Compound, Case, Method, Remark, Standard Gibbs energy change at 25 °C [kJ/mol]
"aqueous conversion of [Ti(C2O4)(OH)(H2O)3]⁺ (distorted octahedral, singlet, ligand bound by 2 carboxyl O) to [Ti(C2O4)(OH)(H2O)4]⁺ (pentagonal bipyramidal, singlet, ligand bound by 2 carboxyl O)", "balanced by liquid water; ligand, in any protonation state: oxalate", PBE0-D3(BJ)/SMD//B3LYP-D4 with no outer waters, not checked against measurements, 16.3
"aqueous conversion of [Ag(C3H4N2)(H2O)3]⁺ (roughly tetrahedral, singlet, ligand bound by 1 ring N, protonated at ring N) to [Ag(C3H4N2)(H2O)2]⁺ (T-shaped, singlet, ligand bound by 1 ring N, protonated at ring N)", "balanced by liquid water; ligand, in any protonation state: pyrazole", PBE0-D3(BJ)/SMD//B3LYP-D4 with no outer waters, not checked against measurements, -10.3